Q: What does ωB97M-V//ωB97X-D3(BJ) give for gaseous GaMe3(thf) (name: trimethyl(tetrahydrofuran)gallium) (remark: the ion is at best metastable)?
A: The root-mean-square radius of the extra electron's orbital in the fragmented anion is 2.4 Å.